DFT results

Compound	Method	Remark	Energy of the configuration with broken surface bonds relative to the lowest-energy intact one [eV]
a 2-atom Ru cluster on α-cristobalite SiO2(101) with 4.9 NH2 per nm²	r2SCAN+rVV10	the surface is metastable, as it has a lower form; this method missed its lab check; reactions weren't searched for, so a lower one may exist	-0.71